{"formula": "orthorhombic Sc2Ni2In", "sg": "Cmmm, #65", "xc": "DFT (r2SCAN)", "scandium electric field gradient (V_zz) [×10²¹ V/m²]": -1.44, "EFG asymmetry parameter η at the Sc site": 0.47, "unsigned quadrupole coupling constant (QCC) of Sc [MHz]": 7.65, "highest nuclear quadrupole resonance frequency of scandium [MHz]": 1.60, "nickel electric field gradient (V_zz) [×10²¹ V/m²]": 6.02, "EFG asymmetry parameter η at the Ni site": 0.83}
{"formula": "orthorhombic Rb4Cu2SbP", "sg": "Amm2, #38", "xc": "r2SCAN+rVV10", "ΔE(VB1–VB2) [eV]": 0.15}
{"formula": "orthorhombic FeNi12Rh5", "sg": "Cmmm, #65", "xc": "DFT (r2SCAN)", "density of states at the Fermi level [per eV per atom]": 0.88}
{"formula": "triclinic Cs4Pu3O10", "sg": "P-1, #2", "xc": "r2SCAN+U", "mean Cs Bader volume [Å³]": 31.4, "mean Pu Bader volume [Å³]": 15.0, "mean O Bader volume [Å³]": 14.6}